Crystal	System	Method	Remark	Distance between the attacked Ta and the leaving O [Å]	Ta(attacked)–O(molecule) distance [Å]	Separation of the migrating hydrogen from the molecule-derived oxygen [Å]	Distance between the leaving-group oxygen and the transferring hydrogen [Å]
amorphous Ta2O5 network	reaction Ta-O + H2O → Ta-OH + H-O of one molecule with one Ta-O bond, single site picked for low TS energy, d(Ta–O) = 2.06 Å, attacked Ta coordination 5 O, leaving O coordination 2 Ta, ∠Ta–O–Ta = 139°, results for the product	r²SCAN+rVV10	a learned potential made the glass; other bonds change too; the attacked bond doesn't fully break	2.26	2.18	2.77	1.00